DFT results

Q: What does r2SCAN+rVV10 give for Ti_Cd in rocksalt cadmium monosulfide [Fm-3m] (1 out of 27) (remark: doubtful: it includes the strain energy of another functional's geometry)?
A: The substitution energy E_sub is -1.4 eV.